- β-Ga₂O₃, complex formed by Zn replacing Ga and N replacing O (Zn_{Ga}–N_{O}), charge +2, spin 1, on the Ga site with 4 O at a mean 1.84 Å and the O site with 3 Ga at a mean 1.91 Å, about C1 symmetry: HSE06 (remark: the ground state is unsure) summed spin population Σρ(Ga) 0.05 electrons, summed spin population Σρ(N) 1.32 electrons, summed spin population Σρ(O) 0.58 electrons, summed spin population Σρ(Zn) 0.04 electrons